Calculated properties

| Crystal | Case | Method | Remark | O–Zn bond length [Å] | Interatomic distance of the O-Sn bond (substrate to adsorbate) [Å] |
|---|---|---|---|---|---|
| hydroxylated w-ZnO(0001) with a bridging OH coverage of 5.6 nm⁻² | surface O atom (bonded to Zn, and to Sn of the adsorbate; 0.6 Å above the adsorbate-free surface's top heavy atom) beside the adsorbed product of the step O-SnCl3* + H2O → O-SnCl2(OH)* + HCl (earlier: SnCl4 binds at O-H and loses Cl as HCl), surface coverage 0.92 nm⁻² | r2SCAN+rVV10 | the slab has an unscreened polarization field; the product may have lower forms | 1.91 | 1.90 |